Formula & Space group & Case & Functional & Remark & Result \\
\hline
tetragonal BaBiIO$_2$ & I4mm & applied [100]–[001] shear of +4.5% & DFT-HSE06 & - & computed minimum direct band gap 3.152 eV \\
trigonal Al$_2$O$_6$PbZr & P-3m1 & - & B1WC & - & computed minimum direct band gap 2.414 eV \\
trigonal HfSSe & P3m1 & - & HSE06+D3(BJ) & - & computed minimum direct band gap 1.769 eV \\
trigonal CaSb$_2$Sr$_2$ & P-3m1 & - & DFT-HSE06 & - & computed minimum direct band gap 1.167 eV; directional harmonic mean hole mass ⟨1/m$_h$*⟩⁻¹ 0.297 m_e \\
Al2IClBr4 & P1 & - & r2SCAN+rVV10 & - & computed minimum direct band gap 3.713 eV \\
monoclinic SSeTeZn$_3$ & Cm & applied [001]–[010] shear of +2.25% & r2SCANh & - & computed minimum direct band gap 2.196 eV \\
orthorhombic Cs$_2$O$_5$P$_2$S & Imm2 & - & DFT (LDA) & - & computed minimum direct band gap 3.939 eV \\
monoclinic O$_8$TiW$_2$ & C2/m & same cell size and shape as ZrW$_2$O$_8$ & DFT-HSE06 & - & computed minimum direct band gap 3.684 eV \\
orthorhombic K$_2$O$_2$Pd & Cmc2$_1$ & - & DFT-r2SCAN & - & computed minimum direct band gap 1.874 eV \\
orthorhombic AlBGaSb$_3$ & C222$_1$ & - & DFT-PBEsol & - & computed minimum direct band gap 0.512 eV \\
Mg2ZnCdHf2O8 & Imm2 & - & DFT-HSE06 & - & computed minimum direct band gap 4.680 eV \\
orthorhombic AlAs$_2$Ga$_2$N & Imm2 & ε_[100] = +1.5%, uniaxial & DFT-r2SCAN & doubtful: the gap is so narrow that the bands may be crossed or inverted & computed minimum direct band gap 0.113 eV \\
rhombohedral CaO$_6$Sc$_2$Sn & R3 & - & DFT-HSE06 & - & computed minimum direct band gap 5.385 eV \\
MgPbSe2 & Pmn21 & - & B3PW91 & - & computed minimum direct band gap 2.397 eV \\
tetragonal Br$_2$Cl$_4$Cs$_2$Si & I4/mmm & - & DFT-PBEsol & - & computed minimum direct band gap 2.562 eV \\
monoclinic Pb$_3$S$_2$Sn$_2$Te$_3$ & Cm & - & DFT-HSE06 & - & computed minimum direct band gap 0.515 eV \\